Simulation summary

| Crystal | Symmetry | Case | Theory | Remark | Result |
|---|---|---|---|---|---|
| CaSi2 | R-3m | Si vacancy, site of multiplicity 6 and symmetry 3m, lowest such form found | RPBE + dilute-defect thermodynamics with r2SCAN vibrations | the same calculation in r2SCAN missed its lab check on diffusion in compounds | lg cd at thermal equilibrium, 400 °C, stoichiometric material, cd per lattice site -5.3; log10 ceq (per lattice site) at 400 °C, Ca-rich by 0.2 at.% -2.2; log10 ceq (per lattice site) at 400 °C, Si-rich by 0.2 at.% -6.9 |
| AuAl2 | Fm-3m | Al_i center, non-split, open-site interstitial, lowest E_f of those found | PBEsol + dilute-defect thermodynamics with r2SCAN vibrations | not checked against measurements | lg cd at thermal equilibrium, 400 °C, stoichiometric material, cd per lattice site -10.2; log10 ceq (per lattice site) at 400 °C, Al-rich by 0.2 at.% -7.9; log10 ceq (per lattice site) at 400 °C, Au-rich by 0.2 at.% -12.5 |
| Ni5Al3 | Cmmm | Al on Ni's site paired with interstitial Ni, lowest such form found, with the a axis shorter than b | RPBE + dilute-defect thermodynamics with r2SCAN vibrations | not checked against measurements | lg cd at thermal equilibrium, 400 °C, stoichiometric material, cd per lattice site -24.0; log10 ceq (per lattice site) at 400 °C, Al-rich by 0.2 at.% -23.3; log10 ceq (per lattice site) at 400 °C, Ni-rich by 0.2 at.% -24.7 |
| Al2Ti | Cmmm | V_Al center, site of multiplicity 4 and symmetry m2m, with the a axis shorter than b | PBEsol + dilute-defect thermodynamics with r2SCAN vibrations | the same calculation in r2SCAN missed its lab check on diffusion in compounds | lg cd at thermal equilibrium, 400 °C, stoichiometric material, cd per lattice site -17.0; log10 ceq (per lattice site) at 400 °C, Al-rich by 0.2 at.% -18.8; log10 ceq (per lattice site) at 400 °C, Ti-rich by 0.2 at.% -15.2 |